nitrogen incorporated in place of oxygen in the amorphous InGaZnO4 network, E_F at the CBM, chemical potentials referenced to ½N2 and ½O2 / DD-PBE0 (remark: a learned potential made the glass; not checked against measurements, and a related check on crystals missed; a single hole may be bound too weakly) / formation energy standard deviation among defect sites, charge 0: 0.22 eV